We ran r²SCAN on Sr2MgSbAs (space group Cmc2_1, #36) and found that its mean electron effective mass is 0.34 m_e.
We ran PBEsol on zinc zirconate (space group Pnma, #62) and found that its mean electron effective mass is 0.42 m_e.
When KGaO2 (space group I-42d) is calculated with mBEEF, the mean electron effective mass is 0.41 m_e.
We ran TASK on Sr3Ga2O6 (space group I4/mmm, #139) and found that its mean electron effective mass is 0.44 m_e.
We ran r²SCAN on Cd3AsClI2 (space group Pm) and found that its mean electron effective mass is 0.18 m_e.
We ran LDA on Mg2PbSiAs4 (space group I-4, #82) and found that its mean electron effective mass is 0.08 m_e.
When BAl6P6As (space group R3m) is calculated with r²SCAN, the mean electron effective mass is 0.21 m_e.
We ran PBEsol on zinc titanium nitride (space group I-42d, #122) and found that its mean electron effective mass is 0.70 m_e.
When InGaAl3P5 (space group R3m, #160) is calculated with LDA, the mean electron effective mass is 0.35 m_e.
When barium metatantalate (space group C2/m, #12) is calculated with TASK, the mean electron effective mass is 1.11 m_e.
When CdZnSi2P4 (space group I-4) is calculated with AM05, the mean electron effective mass is 0.46 m_e.
When scandium orthotantalate (space group C2/m, #12) is calculated with BLYP, the mean electron effective mass is 0.97 m_e.
When Ga2Te2S3 (space group C2/m, #12) is calculated with r2SCAN+rVV10, the mean electron effective mass is 0.37 m_e.
We ran r2SCAN+rVV10 on MgB2O4 (space group C2/c) and found that its mean electron effective mass is 0.55 m_e.
We ran LDA on NaInSiF6 (space group P312, #149) (remark: doubtful) and found that its mean electron effective mass is 0.82 m_e.
When Ba2LuVO6 (space group Fm-3m, #225) is calculated with HSE06, the mean electron effective mass is 0.90 m_e.
We ran r²SCAN on MgZn5S4Se2 (space group P3m1, #156) and found that its mean electron effective mass is 0.19 m_e.
When Cs3RbS2 (space group P-4m2, #115) is calculated with v2-sregTM, the mean electron effective mass is 0.36 m_e.
When ZrSn3S8 (space group R-3m) is calculated with PBEsol, the mean electron effective mass is 0.43 m_e.
We ran rVV10 on In2Br4ICl (space group Cm, #8) and found that its mean electron effective mass is 0.31 m_e.
We ran TASK on RbAuO2 (space group C2/m, #12) and found that its mean electron effective mass is 1.25 m_e.
When SrCaAsCl (space group R3m, #160) is calculated with PBEsol, the mean electron effective mass is 0.44 m_e.
We ran TASK on MgZrSiO5 (space group Cc, #9) and found that its mean electron effective mass is 2.12 m_e.
When SnBiO2I (space group I4mm) is calculated with TM, the mean electron effective mass is 0.26 m_e.
When InCuSnS3 (space group P2_1/m, #11) is calculated with PBEsol, the mean electron effective mass is 0.74 m_e.
We ran r2SCAN+D3(BJ)-ATM on Cd5HgTe6 (space group P31m, #157) and found that its mean electron effective mass is 0.08 m_e.
We ran PBEsol on Ga3Al4As7 (space group I-4m2, #119) and found that its mean electron effective mass is 0.08 m_e.
We ran HLE16 on BaGe2O3 (space group Imma) and found that its mean electron effective mass is 0.53 m_e.
When KRb3Ag2Sb2 (space group Pm, #6) is calculated with PBEsol, the mean electron effective mass is 0.37 m_e.
When Ca2AlTaO6 (space group Fm-3m) is calculated with LDA, the mean electron effective mass is 0.66 m_e.
We ran PBEsol+D3(BJ) on MgHg2ZnS4 (space group R3m) and found that its mean electron effective mass is 0.10 m_e.
We ran PBEsol on GaAl4P5 (space group I-4, #82) (remark: doubtful) and found that its mean electron effective mass is 0.32 m_e.